We ran DFT-HSE06 on Al1 C1 Mo2 (R3m) and found that its density of states within about 0.4 eV of the Fermi energy is 0.405 states/eV per atom.